Crystal & Symmetry & Case & Theory & Remark & Result \\
\hline
N1 Ti2 & P4_2/mnm & interstitial P (P_i) diffusion, P on the N site with that atom kicked out in the ground state, along the fastest diffusion direction, [001], at 1 bar P2, assuming a dilute solution and no compound formation & PBEsol + harmonic transition-state theory on rescaled r2SCAN geometries and vibrations & not checked against measurements; the lowest interstitial has a host atom off its site, which may take a high barrier to reach; in the undisturbed crystal it would dissolve less, bind to vacancies more strongly and perhaps move faster; one saddle of the network is mostly a move of host atoms, with an assumed prefactor; a lower path may have been missed; reaching this path from the most stable site may cost more & log₁₀ of the permeability Φ (atoms m⁻¹ s⁻¹) at 800 °C 16.1 \\
B2 Zr1 & P6/mmm & interstitial O (O_i) diffusion, (001) in-plane, fastest direction overall, O2 gas at 1 bar, extrapolated from infinite dilution assuming no compound forms & r2SCAN + harmonic transition-state theory & not checked against measurements & log₁₀ of the permeability Φ (atoms m⁻¹ s⁻¹) at 100 °C -15.0; log₁₀ of the permeability Φ (atoms m⁻¹ s⁻¹) at 400 °C -0.6; log₁₀ of the permeability Φ (atoms m⁻¹ s⁻¹) at 800 °C 6.2 \\
Al3Sc & Pm-3m & S migration by the interstitial mechanism, under 1 bar each of H2S and H2, as if the solution stayed dilute and no compound formed & PBEsol + harmonic transition-state theory on rescaled r2SCAN geometries and vibrations & not checked against measurements & log₁₀ of the permeability Φ (atoms m⁻¹ s⁻¹) at 400 °C -1.5 \\
Ni1 Si2 & Fm-3m & interstitial O (O_i) diffusion, P_H2O = P_H2 = 1 bar, hypothetical dilute solution with compound formation suppressed & r2SCAN + harmonic transition-state theory & not checked against measurements & log₁₀ of the permeability Φ (atoms m⁻¹ s⁻¹) at 100 °C -9.6; log₁₀ of the permeability Φ (atoms m⁻¹ s⁻¹) at 400 °C 4.0; log₁₀ of the permeability Φ (atoms m⁻¹ s⁻¹) at 800 °C 10.4 \\
Ni1 Si1 & Pnma & interstitial Br (Br_i) diffusion, Br on the Si site with that atom kicked out in the ground state, along the fastest diffusion direction, [010], at 1 bar Br2, assuming a dilute solution and no compound formation & r2SCAN + harmonic transition-state theory & not checked against measurements; the small cell strains the interstitial, raising its energy; the small cell strains the saddle, raising its energy; one saddle of the network is mostly a move of host atoms, with an assumed prefactor; reaching this path from the most stable site may cost more & log₁₀ of the permeability Φ (atoms m⁻¹ s⁻¹) at 100 °C -83.9; log₁₀ of the permeability Φ (atoms m⁻¹ s⁻¹) at 400 °C -38.9; log₁₀ of the permeability Φ (atoms m⁻¹ s⁻¹) at 800 °C -18.0 \\
IrO2 & P42/mnm & S migration by the interstitial mechanism, at rest S takes a site of O and pushes that atom out, in the fastest direction, along [001], under 1 bar each of H2S and H2, as if the solution stayed dilute and no compound formed & r2SCAN + harmonic transition-state theory & not checked against measurements & log₁₀ of the permeability Φ (atoms m⁻¹ s⁻¹) at 100 °C -60.8; log₁₀ of the permeability Φ (atoms m⁻¹ s⁻¹) at 400 °C -25.0; log₁₀ of the permeability Φ (atoms m⁻¹ s⁻¹) at 800 °C -8.2 \\
Al3 Ru2 & I4/mmm & interstitial P (P_i) diffusion, direction of maximum diffusivity, lying in (001), in 1 bar PH3 + 1 bar H2, extrapolated from the dilute limit ignoring compound formation & PBEsol + harmonic transition-state theory on rescaled r2SCAN geometries and vibrations & not checked against measurements & log₁₀ of the permeability Φ (atoms m⁻¹ s⁻¹) at 100 °C -23.5; log₁₀ of the permeability Φ (atoms m⁻¹ s⁻¹) at 400 °C -3.0; log₁₀ of the permeability Φ (atoms m⁻¹ s⁻¹) at 800 °C 6.6 \\
Ni3 Si1 & Pm-3m & interstitial Br (Br_i) diffusion, resting configuration: Br substitutes for Si and expels it, in 1 bar HBr + 1 bar H2, ideal dilute solution without compound formation & RPBE + harmonic transition-state theory on rescaled r2SCAN geometries and vibrations & not checked against measurements; the small cell strains the interstitial, raising its energy; the small cell strains the saddle, raising its energy; one saddle of the network is mostly a move of host atoms, with an assumed prefactor; reaching this path from the most stable site may cost more & log₁₀ of the permeability Φ (atoms m⁻¹ s⁻¹) at 100 °C -94.1; log₁₀ of the permeability Φ (atoms m⁻¹ s⁻¹) at 400 °C -44.6; log₁₀ of the permeability Φ (atoms m⁻¹ s⁻¹) at 800 °C -21.6 \\
Al2 Au1 & Fm-3m & interstitial P (P_i) diffusion, resting configuration: P substitutes for Au and expels it, in P2 gas at 1 bar, ideal dilute solution without compound formation & r2SCAN + harmonic transition-state theory & not checked against measurements; the lowest interstitial has a host atom off its site, which may take a high barrier to reach; in the undisturbed crystal it would dissolve less, bind to vacancies more strongly and perhaps move faster; reaching this path from the most stable site may cost more & log₁₀ of the permeability Φ (atoms m⁻¹ s⁻¹) at 100 °C -7.4; log₁₀ of the permeability Φ (atoms m⁻¹ s⁻¹) at 400 °C 4.1; log₁₀ of the permeability Φ (atoms m⁻¹ s⁻¹) at 800 °C 9.6 \\
Al1 Ti1 & P4/mmm & interstitial Cl (Cl_i) diffusion, fastest diffusion direction [001], 1 bar Cl2, dilute limit assumed, compound formation neglected & PBEsol + harmonic transition-state theory on rescaled r2SCAN geometries and vibrations & not checked against measurements; run without spin, though r2SCAN would give the crystal moments & log₁₀ of the permeability Φ (atoms m⁻¹ s⁻¹) at 100 °C -26.8; log₁₀ of the permeability Φ (atoms m⁻¹ s⁻¹) at 400 °C -6.7; log₁₀ of the permeability Φ (atoms m⁻¹ s⁻¹) at 800 °C 2.6 \\
Si3 Ti5 & P6_3/mcm & interstitial Cl (Cl_i) diffusion, along [001], the fastest diffusion direction, p(HCl) = p(H2) = 1 bar, assuming a dilute solution and no compound formation & r2SCAN+rVV10 + harmonic transition-state theory on rescaled r2SCAN geometries and vibrations & not checked against measurements; one saddle of the network is mostly a move of host atoms, with an assumed prefactor; beyond the dilute limit, so only a formal value & log₁₀ of the permeability Φ (atoms m⁻¹ s⁻¹) at 100 °C -11.4; log₁₀ of the permeability Φ (atoms m⁻¹ s⁻¹) at 400 °C 1.0; log₁₀ of the permeability Φ (atoms m⁻¹ s⁻¹) at 800 °C 6.7 \\
Mo3 Si1 & Pm-3n & interstitial S (S_i) diffusion, P_H2S = P_H2 = 1 bar, hypothetical dilute solution with compound formation suppressed & r2SCAN+rVV10 + harmonic transition-state theory on rescaled r2SCAN geometries and vibrations & not checked against measurements & log₁₀ of the permeability Φ (atoms m⁻¹ s⁻¹) at 100 °C -63.3; log₁₀ of the permeability Φ (atoms m⁻¹ s⁻¹) at 400 °C -26.0; log₁₀ of the permeability Φ (atoms m⁻¹ s⁻¹) at 800 °C -8.7 \\
Nb2N & P-31m & O migration by the interstitial mechanism, in the fastest direction, within the (001) plane, under 1 bar each of H2O and H2, as if the solution stayed dilute and no compound formed & r2SCAN + harmonic transition-state theory & not checked against measurements; beyond the dilute limit, so only a formal value & log₁₀ of the permeability Φ (atoms m⁻¹ s⁻¹) at 100 °C 2.1; log₁₀ of the permeability Φ (atoms m⁻¹ s⁻¹) at 400 °C 10.1; log₁₀ of the permeability Φ (atoms m⁻¹ s⁻¹) at 800 °C 14.0 \\
Pt & Fm-3m & Ar migration by the interstitial mechanism, at rest Ar takes a site of Pt and pushes that atom out, under 1 bar of Ar, as if the solution stayed dilute and no compound formed & r2SCAN + harmonic transition-state theory & not checked against measurements; run without spin, though r2SCAN would give the crystal moments; the small cell strains the interstitial, raising its energy; the small cell strains the saddle, raising its energy; the barrier differs much at the rougher settings that chose the path; reaching this path from the most stable site may cost more & log₁₀ of the permeability Φ (atoms m⁻¹ s⁻¹) at 100 °C -138.3; log₁₀ of the permeability Φ (atoms m⁻¹ s⁻¹) at 400 °C -69.8; log₁₀ of the permeability Φ (atoms m⁻¹ s⁻¹) at 800 °C -37.9 \\
TaN (tantalum nitride) & P$\bar{6}$m2 & I hopping between interstitial positions, at rest I takes a site of N and pushes that atom out, in the fastest direction, within the (001) plane, under 1 bar of I2, as if the solution stayed dilute and no compound formed & RPBE + harmonic transition-state theory on rescaled r2SCAN geometries and vibrations & not checked against measurements; the small cell strains the interstitial, raising its energy; the small cell strains the saddle, raising its energy; one saddle of the network is mostly a move of host atoms, with an assumed prefactor; a lower path may have been missed & log₁₀ of the permeability Φ (atoms m⁻¹ s⁻¹) at 100 °C -261.9; log₁₀ of the permeability Φ (atoms m⁻¹ s⁻¹) at 400 °C -137.6; log₁₀ of the permeability Φ (atoms m⁻¹ s⁻¹) at 800 °C -80.0 \\
Si2 Zr1 & Cmcm & interstitial F (F_i) diffusion, fastest diffusion direction [100], 1 bar F2, dilute limit assumed, compound formation neglected & RPBE + harmonic transition-state theory on rescaled r2SCAN geometries and vibrations & not checked against measurements; beyond the dilute limit, so only a formal value & log₁₀ of the permeability Φ (atoms m⁻¹ s⁻¹) at 100 °C 15.3 \\
TiSi2 & Cmcm & N migration by the interstitial mechanism, in the fastest direction, along [001], under 1 bar of N2, as if the solution stayed dilute and no compound formed & r2SCAN + harmonic transition-state theory & not checked against measurements; an unconverged hop may be higher & log₁₀ of the permeability Φ (atoms m⁻¹ s⁻¹) at 100 °C -12.3; log₁₀ of the permeability Φ (atoms m⁻¹ s⁻¹) at 400 °C 1.2; log₁₀ of the permeability Φ (atoms m⁻¹ s⁻¹) at 800 °C 7.5 \\
N5 Ta4 & I4/m & interstitial H (H_i) diffusion, without tunneling correction, along the fastest diffusion direction, weak anisotropy, p(H2) = 1 bar, dilute-solution approximation, compound formation ignored & r2SCAN + harmonic transition-state theory & not checked against measurements & log₁₀ of the permeability Φ (atoms m⁻¹ s⁻¹) at 100 °C -24.6; log₁₀ of the permeability Φ (atoms m⁻¹ s⁻¹) at 400 °C -4.9; log₁₀ of the permeability Φ (atoms m⁻¹ s⁻¹) at 800 °C 4.2 \\
Au & Fm-3m & interstitial N (N_i) diffusion, P_NH3 = P_H2 = 1 bar, hypothetical dilute solution with compound formation suppressed & PBEsol + harmonic transition-state theory on rescaled r2SCAN geometries and vibrations & the same calculation in r2SCAN missed its lab check on diffusivities & log₁₀ of the permeability Φ (atoms m⁻¹ s⁻¹) at 100 °C -46.8; log₁₀ of the permeability Φ (atoms m⁻¹ s⁻¹) at 400 °C -15.2; log₁₀ of the permeability Φ (atoms m⁻¹ s⁻¹) at 800 °C -0.3 \\
Si2 W1 & I4/mmm & interstitial P (P_i) diffusion, P kicks out Si and occupies its site en route, parallel to [001], the direction of fastest transport, in 1 bar PH3 + 1 bar H2, dilute-solution approximation, ignoring compound precipitation & r2SCAN + harmonic transition-state theory & not checked against measurements; reaching this path from the most stable site may cost more & log₁₀ of the permeability Φ (atoms m⁻¹ s⁻¹) at 100 °C -81.3; log₁₀ of the permeability Φ (atoms m⁻¹ s⁻¹) at 400 °C -34.5; log₁₀ of the permeability Φ (atoms m⁻¹ s⁻¹) at 800 °C -12.6 \\
ZrC & Fm-3m & O migration by the interstitial mechanism, at rest O takes a site of C and pushes that atom out, under 1 bar of O2, as if the solution stayed dilute and no compound formed & r2SCAN + harmonic transition-state theory & not checked against measurements; reaching this path from the most stable site may cost more; beyond the dilute limit, so only a formal value & log₁₀ of the permeability Φ (atoms m⁻¹ s⁻¹) at 100 °C 4.5; log₁₀ of the permeability Φ (atoms m⁻¹ s⁻¹) at 400 °C 10.5; log₁₀ of the permeability Φ (atoms m⁻¹ s⁻¹) at 800 °C 13.4 \\
Al1 N2 Ti1 & I4_1/amd & interstitial Ar (Ar_i) diffusion, Ar on the N site with that N atom displaced, fastest direction, in the (001) plane, 1 bar Ar, dilute limit, no compound formation & PBEsol + harmonic transition-state theory on rescaled r2SCAN geometries and vibrations & not checked against measurements; the small cell strains the interstitial, raising its energy; the small cell strains the saddle, raising its energy & log₁₀ of the permeability Φ (atoms m⁻¹ s⁻¹) at 100 °C -200.5; log₁₀ of the permeability Φ (atoms m⁻¹ s⁻¹) at 400 °C -104.3; log₁₀ of the permeability Φ (atoms m⁻¹ s⁻¹) at 800 °C -59.7 \\
Al1 Rh1 & Pm-3m & interstitial Br (Br_i) diffusion, P_HBr = P_H2 = 1 bar, hypothetical dilute solution with compound formation suppressed & PBEsol + harmonic transition-state theory on rescaled r2SCAN geometries and vibrations & not checked against measurements; the small cell strains the interstitial, raising its energy; the small cell strains the saddle, raising its energy & log₁₀ of the permeability Φ (atoms m⁻¹ s⁻¹) at 100 °C -118.0; log₁₀ of the permeability Φ (atoms m⁻¹ s⁻¹) at 400 °C -57.9; log₁₀ of the permeability Φ (atoms m⁻¹ s⁻¹) at 800 °C -29.9 \\
Fe & Im-3m & interstitial B (B_i) diffusion, FM, p_B2H6 = p_H2 = 1 bar, dilute approx., compound phases excluded & r2SCAN + harmonic transition-state theory on rescaled RPBE geometries and vibrations & the same calculation in RPBE missed its lab check on diffusivities; this functional tends to overestimate metals' moments & log₁₀ of the permeability Φ (atoms m⁻¹ s⁻¹) at 100 °C 9.4 \\
C1 Ta2 & P-3m1 & interstitial B (B_i) diffusion, direction of maximum diffusivity, lying in (001), in 1 bar B2H6 + 1 bar H2, extrapolated from the dilute limit ignoring compound formation & PBEsol + harmonic transition-state theory on rescaled r2SCAN geometries and vibrations & not checked against measurements; one saddle of the network is mostly a move of host atoms, with an assumed prefactor; a lower path may have been missed; beyond the dilute limit, so only a formal value & log₁₀ of the permeability Φ (atoms m⁻¹ s⁻¹) at 100 °C -21.9; log₁₀ of the permeability Φ (atoms m⁻¹ s⁻¹) at 400 °C 0.3; log₁₀ of the permeability Φ (atoms m⁻¹ s⁻¹) at 800 °C 10.7 \\
Ir1 Si1 & Pnma & interstitial Br (Br_i) diffusion, Br on the Si site with that atom kicked out in the ground state, along the fastest diffusion direction, [010], at 1 bar Br2, assuming a dilute solution and no compound formation & PBEsol + harmonic transition-state theory on rescaled r2SCAN geometries and vibrations & not checked against measurements; the lowest interstitial has a host atom off its site, which may take a high barrier to reach; the small cell strains the interstitial, raising its energy; the small cell strains the saddle, raising its energy & log₁₀ of the permeability Φ (atoms m⁻¹ s⁻¹) at 100 °C -76.3; log₁₀ of the permeability Φ (atoms m⁻¹ s⁻¹) at 400 °C -34.6; log₁₀ of the permeability Φ (atoms m⁻¹ s⁻¹) at 800 °C -15.1 \\
Nb & Im-3m & interstitial F (F_i) diffusion, P_F2 = 1 bar, hypothetical dilute solution with compound formation suppressed & r2SCAN+rVV10 + harmonic transition-state theory on rescaled r2SCAN geometries and vibrations & not checked against measurements; beyond the dilute limit, so only a formal value & log₁₀ of the permeability Φ (atoms m⁻¹ s⁻¹) at 100 °C 41.9; log₁₀ of the permeability Φ (atoms m⁻¹ s⁻¹) at 400 °C 31.3; log₁₀ of the permeability Φ (atoms m⁻¹ s⁻¹) at 800 °C 26.4 \\
Ti & P6_3/mmc & interstitial P (P_i) diffusion, (001) in-plane, fastest direction overall, P2 gas at 1 bar, extrapolated from infinite dilution assuming no compound forms & r2SCAN + harmonic transition-state theory & not checked against measurements; reaching this path from the most stable site may cost more; beyond the dilute limit, so only a formal value & log₁₀ of the permeability Φ (atoms m⁻¹ s⁻¹) at 100 °C 36.1; log₁₀ of the permeability Φ (atoms m⁻¹ s⁻¹) at 400 °C 28.2; log₁₀ of the permeability Φ (atoms m⁻¹ s⁻¹) at 800 °C 24.5 \\
Al1 N1 Ti2 & P6_3/mmc & interstitial Cl (Cl_i) diffusion, direction of maximum diffusivity, lying in (001), in 1 bar HCl + 1 bar H2, extrapolated from the dilute limit ignoring compound formation & r2SCAN + harmonic transition-state theory & not checked against measurements; one saddle of the network is mostly a move of host atoms, with an assumed prefactor & log₁₀ of the permeability Φ (atoms m⁻¹ s⁻¹) at 100 °C -42.7; log₁₀ of the permeability Φ (atoms m⁻¹ s⁻¹) at 400 °C -16.1; log₁₀ of the permeability Φ (atoms m⁻¹ s⁻¹) at 800 °C -3.7 \\
Co & P63/mmc & S migration by the interstitial mechanism, ferromagnetic, in the fastest direction, within the (001) plane, under 1 bar of S2, as if the solution stayed dilute and no compound formed & r2SCAN + harmonic transition-state theory on rescaled RPBE geometries and vibrations & not checked against measurements; this functional tends to overestimate metals' moments & log₁₀ of the permeability Φ (atoms m⁻¹ s⁻¹) at 100 °C -17.3; log₁₀ of the permeability Φ (atoms m⁻¹ s⁻¹) at 400 °C -1.5; log₁₀ of the permeability Φ (atoms m⁻¹ s⁻¹) at 800 °C 6.0 \\
Al3 Ni2 & P-3m1 & interstitial I (I_i) diffusion, I on the Al site with that atom kicked out in the ground state, along the fastest diffusion direction, [001], at 1 bar I2, assuming a dilute solution and no compound formation & r2SCAN+rVV10 + harmonic transition-state theory on rescaled r2SCAN geometries and vibrations & not checked against measurements; the lowest interstitial has a host atom off its site, which may take a high barrier to reach; in the undisturbed crystal it would dissolve less, bind to vacancies much more strongly and perhaps move faster; one saddle of the network is mostly a move of host atoms, with an assumed prefactor; reaching this path from the most stable site may cost more & log₁₀ of the permeability Φ (atoms m⁻¹ s⁻¹) at 100 °C -59.2; log₁₀ of the permeability Φ (atoms m⁻¹ s⁻¹) at 400 °C -25.2; log₁₀ of the permeability Φ (atoms m⁻¹ s⁻¹) at 800 °C -9.3 \\
Ni2 Si1 & Pnma & interstitial Ar (Ar_i) diffusion, relaxed Ar substitutes for Si and expels it, transport along [010] (fastest), at 1 bar of Ar, treated as a dilute solution with no compound forming & RPBE + harmonic transition-state theory on rescaled r2SCAN geometries and vibrations & not checked against measurements; the whole cell distorts with the interstitial, so it may depend much on the cell's size; the small cell strains the interstitial, raising its energy; the small cell strains the saddle, raising its energy; one hop wasn't confirmed by a DFT saddle, so a barrier may be higher; a lower path may have been missed; reaching this path from the most stable site may cost more & log₁₀ of the permeability Φ (atoms m⁻¹ s⁻¹) at 100 °C -138.7; log₁₀ of the permeability Φ (atoms m⁻¹ s⁻¹) at 400 °C -70.2; log₁₀ of the permeability Φ (atoms m⁻¹ s⁻¹) at 800 °C -38.4 \\